LDA gives neutral S on the Ag site (S_Ag) in KMgAgS2 (space group P2/c) (40-atom host supercell) a theoretical largest spacing between adjacent energy levels near the Fermi level of 1.629 eV and a theoretical highest occupied to lowest unoccupied eigenvalue gap of 0.203 eV. PBEsol gives RbBe4As3 (space group C2/m) an a of 6.577 Å, a unit-cell edge length b of 3.799 Å, a lattice constant c of 11.53 Å, a ρ of 4.066 g cm⁻³, a mean distance to the closest neighbouring atom of 2.369 Å and a mean As–neighbor distance (4 nearest neighbors) of 2.292 Å. r2SCAN gives Sb substituting for Hg (Sb_Hg) (site 1 of 2) in MgHg2Zn2Te5 (space group R3m) (on 1 of 8 sublattice sites) a substitution energy E_sub of 1.91 eV. r2SCAN gives the MgCu2GeSe4(100) surface (space group I-42m) (t_film = 14.3 Å) a surface energy per unit area of 0.81 J m⁻². HSE06 gives the BaAg2VS4(010) surface (space group I222) (t_film = 3.5 Å) (remark: doubtful: it includes the strain energy of another functional's geometry) a surface energy per unit area of 0.18 J m⁻². r2SCAN predicts that the Fe10Si(100) surface (space group C2/m) (t_film = 9.9 Å) has a D(E) averaged from about 0.2 eV below to about 0.2 eV above E_F of 0.646 states/eV per atom, a near-E_F spin polarization of -40.40 % and a maximum spin magnetic moment on a single atom of 3.154 Bohr magnetons. SOGGA gives La4PtPd3 (space group Pmm2) a theoretical band gap of 0.00 eV. LDA gives the KTe(11-20) surface (space group P63/mmc) (t_film = 8.3 Å) (remark: doubtful: it includes the strain energy of another functional's geometry) a surface energy per unit area of 0.34 J m⁻². r2SCAN-L gives Na substituting for Sr in SrHg3 (space group P63/mmc) (1 in 6) a D(E) averaged from about 0.4 eV below to about 0.4 eV above E_F of 0.499 states/eV per atom. SevenNet-l3i5 (machine-learned potential) gives Nb2VB6 (space group R-3m) an incompressibility of 297 GPa. WC gives a neutral Si-site vacancy (v_Si) (next to 4 Si, 2 Ta, 1 Ti and 1 V) in TiTa2VSi8 (space group C2) (36-atom supercell, referenced to the pure elements) (remark: doubtful: it includes the strain energy of another functional's geometry) an E_f of 0.45 eV. vdW-DF-C09 predicts that the Ca4La(11-20) surface (space group R-3m) (t_film = 7.6 Å) (remark: doubtful: it includes the strain energy of another functional's geometry) has a surface energy per unit area of 0.88 J m⁻².